| formula | symmetry | case | functional | remark | metastable E(2+/+) - E_VBM [eV] | metastable E(+/0) - E_VBM [eV] | metastable E(0/−) - E_VBM [eV] |
|---|---|---|---|---|---|---|---|
| monoclinic HfO2 | P21/c | F on O's site next to interstitial N | r2SCAN | F_O–N_i can rearrange into a lower defect | 1.34 | 1.52 | 3.01 |